Simulation summary

PBEsol ΔSCF on r2SCAN+rVV10 geometries run on hydroxylated monoclinic ZrO2(-111), with 4.5 bridging OH per nm², Hf atom (bonded to 4 N, and to 2 O of the surface) of intact adsorbed Hf(NEtMe)4, coverage 0.75 per nm² (remark: not checked against measurements; at best metastable, as a reacted form is lower; a bond of the surface opens; less sure for a transition metal in a compound) finished: Hf 4f7/2 core-level shift with respect to Hf bound to 4 N in gas-phase TEMAH = 0.09 eV
PBEsol ΔSCF on r2SCAN+rVV10 geometries run on α-cristobalite SiO2(101) with 4.9 single silanols per nm², C atom (in C4H11N2Sb; bonded to 3 H and N; C-N 1.47 Å; one of 2 alike) of the adsorbed product of the step O-Sb(NMe2)2* + H → O-Sb(NMe2)(NMeCH2)* + H2 (earlier: Sb(NMe2)3 binds at O-H and loses NMe2 as HNMe2), coverage 0.61 per nm² (remark: its lab check passed, but had no case like this; the product may have lower forms; less sure, as electrons probably drifted into a level that the hole pulls down) finished: BE(C 1s) relative to E_vac of the surface prior to adsorption (single-line experimental calibration) = 291.30 eV
LAK on r2SCAN geometries run on indium zinc oxide (amorphous, 2 In per 1 Zn), O atom (bonded to 2 In and 2 Zn; 3.85 Å from the defect) at an O vacancy with one H 3.8 Å away (charge -1; as H on metal; the missing O was bonded to 3 In and 1 Zn; the metals nearest to the vacant site are Zn at 1.8 Å, In at 1.8 Å, In at 2.2 Å, Zn at 2.9 Å and In at 3.2 Å) (remark: such values missed their lab check; a learned potential made the glass; it may ionize in a larger cell; metals trap two of the electrons, and in HSE06 such forms are almost never as stable as charge +1) finished: ¹⁷O quadrupolar coupling constant C_Q = 2.07 MHz
r2SCAN+rVV10 run on amorphous phase of Si2N2O, reaction Si-O + CH3OH → Si-OCH3 + H-O of one molecule with one Si-O bond, molecule-free structure, typical 1.64 Å bond, attacked Si 1×O + 3×N, leaving O 2×Si at 114° to the bond (remark: a learned potential made the glass) finished: QTAIM charge of the attacked Si center = 3.15 e, Bader charge of the leaving oxygen = -1.63 e
PBEsol run on a single Co adatom on one layer of pseudomorphic Rh on Ir(111) (remark: the same calculation in r2SCAN+rVV10 missed its lab check on metal adatoms; the added element's arrangement is assumed) finished: adatom adsorption energy E_ads (gas-phase atom as zero, negative if bound) = -4.365 eV
B3LYP-D4/C-PCM run on the first intermediate in the aqueous cleavage of the Si-Ge bond of SiH2(GeH3)-GeH3 (a cluster model of SiGe) by F⁻, 2 further explicit waters, etchant at 1 mol/L, associative path; at this point: adduct finished: interatomic distance r(Si-Ge) for the bond to the departing group = 2.513 angstrom, Si-F bond length (entering group) = 1.927 angstrom, angle between the newly bound group and the leaving group at the reaction center = 177 degrees
DD-r2SCAN run on m-hafnium(IV) oxide, complex of a S dopant on an O site and an O monovacancy, most stable geometry for each charge state (remark: the supercell may bias an open shell's anisotropy; not checked against measurements) finished: linear strain dependence of the formation energy under in-plane biaxial tension on (001), defect charge +1, Fermi level pinned at the valence band edge = -200 meV/%, linear coefficient of E_f(ε) for uniaxial stress in the [100] direction, ε > 0 in tension, charge state +1, εF at the VBM = -11 meV/%
r2SCAN run on alpha-Al2O3 [R-3c], F on O's site next to interstitial H, net spin 0 μB at charge +2 and 1 μB at charge +1, in a metastable form at charge +2 (remark: one charge is never the lowest (negative U); the pair isn't bound at some charges; this method missed its lab check) finished: charge-state transition level (+2/+1) referenced to the VBM = 4.73 eV, charge-state transition level (+2/+1) under the CBM = 2.42 eV
r2SCAN run on amorphous InGaZnO_x (In/Ga/Zn molar ratio 2/1/2), In atom (neighbours O at 2.11, 2.14, 2.20, 2.23 and 2.37 Å; H at 1.92 Å; nearest metal Zn at 2.96 Å; 1.92 Å from the defect) at an O vacancy holding one H (charge -1; as H on metal; the missing O was bonded to 3 In and 1 Ga; nearest metals Ga at 1.8 Å, In at 2.2 Å, In at 2.4 Å, In at 2.5 Å and Ga at 3.4 Å) (remark: such values missed their lab check, which had only other elements; a learned potential made the glass; it may ionize in a larger cell; metals trap two of the electrons, and in HSE06 such forms are almost never as stable as charge +1) finished: ¹¹⁵In NMR quadrupolar coupling parameter C_Q = 223 MHz, asymmetry ηQ of the quadrupole coupling tensor = 0.31
HSE06 on r2SCAN geometries run on indium zinc oxide (amorphous, 1 In per 3 Zn), O atom (bonded to 2 In and 2 Zn; 2.78 Å from the defect) at an O vacancy holding one H (charge -1; as H on metal; the missing O was bonded to 1 In and 3 Zn; nearest metals Zn at 1.3 Å, In at 2.0 Å, Zn at 2.1 Å, Zn at 2.3 Å and Zn at 3.1 Å) (remark: such values missed their lab check; a learned potential made the glass; it may ionize in a larger cell; metals trap two of the electrons, and in HSE06 such forms are almost never as stable as charge +1) finished: ¹⁷O quadrupolar coupling constant C_Q = 1.63 MHz
rev-vdW-DF2 run on the reaction SiH2Cl2* → SiH2Cl* + Cl* on Ru/Si-terminated CsCl-type RuSi(110) precovered with 2.1 tmm per nm², 0.97 nm² cell, tmm: trimethylenemethane (remark: this method missed its lab check on clean surfaces' barriers; the barrier may be far too high, as the path may not begin at the reactant's lowest pose) finished: activation energy of the reverse reaction from the separately adsorbed products = 1.00 eV, apparent activation energy relative to the gas-phase reactant = -0.80 eV, transition-state destabilisation relative to the clean surface, both energies referenced to the gas (positive = less stable) = -0.04 eV
r2SCAN with HSE06 band edges run on ordered inverse spinel dizinc stannate [P4_122], W dopant on a Zn site, 4a site, CN = 6 (O), d_avg = 2.13 Å (remark: a lower state may be missing; a further charge may be stable) finished: q_max (stable charge states) = 4 e, lowest thermodynamically stable charge state = 1 e